When a free-standing 2D crystal of SnPb₃O₄ [I4mm, #107] (N = 2 layers) is calculated with PBE0@PBE, the theoretical smallest direct gap is 3.039 eV. When a free-standing 2D crystal of InGa₅Se₆ [Cm, #8] (N = 2 layers) is calculated with r²SCAN+D3(BJ), the theoretical smallest direct gap is 1.917 eV.